[r2SCAN] P4 Si3 (space group C2/m): volume per atom = 23.4 Å³ per atom
[r2SCAN] K1 S3 U1 (space group Cmcm): volume per atom = 26.9 Å³ per atom